Q: What does AM05 give for SnPbSe$_{2}$ (tin lead selenide) in No. 123 (remark: doubtful: the cell and its end members may not have kept one structure)?
A: The ΔH$_{mix}$ relative to PbSe (Fm$\bar{3}$m) and SnSe (Fm$\bar{3}$m) is 7.746 meV/atom.